Cu3 K1 Se2 (P-3m1, No. 164) was studied in PBEsol (remark: without LO-TO splitting), where its ω_max(Γ) equals 342 cm⁻¹.

Within PET-OMat-S (machine-learned potential), Al1 In1 Sc1 Ti1 (I4/mmm, No. 139) (at the lattice parameters of ZrScInAl) (remark: without LO-TO splitting) is found to have an ω_max(Γ) of 261 cm⁻¹.